DFT results

r2SCAN predicts that a (110) slab of MoCu (space group P4/mmm) (thickness t = 5.4 Å) has an average nearest-neighbour interatomic distance of 2.502 Å, a film thickness (nucleus to nucleus) of 3.448 Å and a minimum distance between any two atoms of 2.498 Å. r2SCAN gives the (110) surface of Nb4VIr5 (space group P4/mmm) (8.0 Å film) an average nearest-neighbour interatomic distance of 2.636 Å, a film thickness (nucleus to nucleus) of 6.278 Å and a minimum distance between any two atoms of 2.530 Å.